DFT results

With Boltzmann equation in r2SCAN, we obtain for GeS2 in I-42d a max-to-min anisotropy ratio of the phonon thermal conductivity at 300 K from r²SCAN BTE calculations of 1.37, a 300 K lattice thermal conductivity (LTC) in the lowest-κ direction from r2SCAN Boltzmann transport calculations of 6.55 W m-1 K-1, a mean relative phonon linewidth at 300 K (r2SCAN) of 0.6 % and an average κL at 300 K (BTE, r2SCAN) of 7.36 W m-1 K-1.
Calculations on K2Mo3O10 in C2/c with r2SCAN+rVV10, harmonic yield a min. optical phonon freq. at Γ (DFT-r2SCAN, neg. if imag.) of 32 cm-1, a max. phonon frequency at q = 0 (r2SCAN, without NAC) of 990 cm-1, a DFT (r2SCAN) frequency of the lowest-lying period-doubling lattice mode (imaginary taken as negative) of -29 cm-1, a wavenumber of the largest imaginary mode at the r²SCAN level (written as negative, 0 if absent) of -29 cm-1 and a r²SCAN maximum phonon frequency ω_max of 995 cm-1.